DFT results

Compound, Space group, System, Theory, Remark, Result
CaEr6Ir2Po2, Imm2, -, DFT (r2SCAN), 4f levels left out, computed band gap 0.00 eV
Ho3Au3Bi4 intermetallic, I-43d, -, DFT (PBE), -, ρ_calc 12.24 g cm⁻³; energy relative to the most stable decomposition products 13 meV atom⁻¹
PtSnTe, Pca21, -, DFT (r2SCAN), -, G 60 GPa; Young's modulus E 152 GPa
barium samarium oxide Ba3Sm4O9, R3, -, DFT (r2SCAN), 4f moments left out, magnetic moment 0.00 μB/atom
BaHgS2, Pmc21, -, hybrid DFT (HSE06), -, computed minimum direct band gap 2.05 eV
sodium copper telluride NaCu3Te2, R-3m, -, DFT (r2SCAN), -, computed minimum direct band gap 0.62 eV
Mo3B2S9, P-62m, -, r²SCAN+rVV10, -, magnetic moment 0.00 μB/atom
NaH6TeO6F, R3, -, r²SCAN+rVV10, -, magnetic moment 0.00 μB/atom
yttrium nickel manganese oxide YNiMn2O6, Pc, -, DFT (r2SCAN), -, formation energy -2.30 eV per atom
nickel manganese oxide NiMn3O8, R-3m, -, r²SCAN+U, -, computed band gap 1.68 eV
full-Heusler Ru2TiSn, -, "temperature: 300, doping: 20", a relaxation time of 10 fs in r²SCAN with spin-orbit coupling, -, doping-optimized n-type power factor at 300 K for a 10 fs scattering time 48.5 μW/(cm K²); maximum p-type power factor at 300 K (τ = 10 fs) 6.6 μW/(cm K²)
GeBr2, Pmn2_1, -, r²SCAN+rVV10, -, formation energy -0.53 eV per atom
potassium lead vanadium oxide KPbVO4, Ama2, -, DFT (r2SCAN), -, bulk modulus B0 48 GPa
barium copper telluride BaCuTe2, P4/nmm, -, DFT (PBE), -, formation energy -0.86 eV per atom
ordered Mg0.25Zn0.75Pt, P4/mmm, -, DFT (r2SCAN), -, bulk modulus B0 180 GPa
yttrium manganese oxide Y2Mn7O10, Pm, -, r²SCAN+U, the magnetic order is undecided, maximum magnetic moment on an individual atom 4.17 μB; magnetisation μ0M 0.22 T; energy of the lowest non-ferromagnetic order relative to the ferromagnetic state -129 meV per magnetic atom